DFT results

Calculations on the (100) surface of zinkosite (ZnSO4) (top layer a half-occupied layer of Zn, then 3 O) with r2SCAN yield a Δz of surface Zn (positive away from the slab center) of -1.01 Å.